Calculated properties

According to a mean-field microkinetic model on optB88-vdW//rev-vdW-DF2 (worse than guessing on published processes), thermal ALD of Ru on Ru(10-11) from Ru(Me-amd)2(CO)2, then H2O (doses: 10 Pa for 2 s then 100 Pa for 10 s, with 5 s purges, Me-amd: N,N'-dimethylacetamidinate) (remark: this model missed its lab check; the precursor already loosens a ligand as it lands; the model has no sink for the precursor's carbon, so any that stays limits growth) has a lowest temperature of the ALD window (scanned from 50 to 400 °C) of 200 °C.